amorphous SiO₂ with a surface OH density of 4.1 nm⁻², etch step (*O)SiF3 + MeOH(g) → *OH + SiF3(OCH3)(g) (MeOH breaking the last Si-O back bond; once the site has reacted with 2 HF), at the silicon atom originally bound to fluorine at 1.56, 1.57 and 1.57 Å and to oxygen at 1.60 Å, with the 1.60 Å bond being cleaved, 1.45 nm² slab model by r²SCAN+rVV10 (remark: not checked against measurements; a better way to the gas may need less; one patch of a glass that a learned potential made; one site of one small amorphous model; the surface is metastable, as it has a lower form) → desorption energy E_des of the volatile product 0.68 eV
(110) NiAl with 1.1 F nm⁻² on its terrace, etch step *NiF + *F → NiF2(g) (the Ni is an adatom, and takes F from the terrace), surface area of 0.92 nm² per cell by rev-vdW-DF2//r²SCAN+rVV10 (remark: not checked against measurements; the open-shell product is less sure) → desorption energy of the product molecule 3.47 eV, product desorption energy from the most stable adsorption geometry found 3.71 eV
fluorinated rutile TiO2(110), with 5.2 terminal F and 5.2 bridging F per nm², etch step *TiF + *O + HF(g) + HF(g) → *TiF-F + *O-H + HF(g) (HF splitting its H-F bond over TiF and O, with a second HF as the proton's relay), 1.15 nm² cell by rev-vdW-DF2//r²SCAN+rVV10 (remark: not checked against measurements; a better way to the gas may need less; sensitive to the slab's thickness; the surface is metastable, as it has a lower form) → desorption energy of the product molecule 0.32 eV
otherwise clean Si(001)-(2×1) surface, reaction H* + H* → H2(g) (recombinative desorption) at facing atoms of two dimer rows (Si-H and Si-H), A = 2.36 nm² per surface cell by RPBE//r²SCAN+rVV10 (remark: not checked against measurements; a bare dimer is flat rather than buckled in some state; a state with two lone dangling bonds may have a lower, spin-polarized form; includes a rearrangement after desorption; its electronic state is in doubt) → desorption energy E_des (gaseous product) -0.63 eV
otherwise uncovered Si(001)-2×1 surface, one P atom buried just below the reacting site, reaction H* + H* → H2(g) (recombinative desorption) at neighbouring atoms of two dimers in one row (Si-H and Si-H), A = 2.36 nm² per surface cell by RPBE//r²SCAN+rVV10 (remark: not checked against measurements; a bare dimer is flat rather than buckled in some state; includes a rearrangement after desorption) → desorption energy E_des (gaseous product) -0.60 eV
(0001)-oriented LaF₃ surface, ligand transfer F* + SiCl(CH3)3 → Cl* + SiF(CH3)3, which hands Cl to a top La atom (originally bonded to 9 F), surface area of 1.33 nm² per cell by r²SCAN+rVV10 (remark: not checked against measurements; includes a rearrangement after desorption) → desorption energy of the product molecule -0.25 eV
hydrogen-passivated Ge(100)-2×1 surface with one hydrogen atom on each dimer atom, etch step (*Ge)GeF3 + HCl(g) → *GeH + GeClF3(g) (HCl breaking the last Ge-Ge back bond; once the site has reacted with 2 HF), simulation cell of 1.28 nm² by RPBE//r²SCAN+rVV10 (remark: not checked against measurements; a better way to the gas may need less; may include the relief of strain in an etched pit; other bonds change too) → desorption energy E_des of the volatile product -0.28 eV
β-Si₃N₄ (0001) surface with NH₂ and NH densities of 6.0 and 6.0 nm⁻², respectively, reaction N-H* + WCl5 → N-WCl4* + HCl (first ligand exchange), A = 1.50 nm² per surface cell by RPBE//r²SCAN+rVV10 (remark: not checked against measurements; includes a rearrangement after desorption; other bonds change too) → desorption energy E_des (gaseous product) -1.29 eV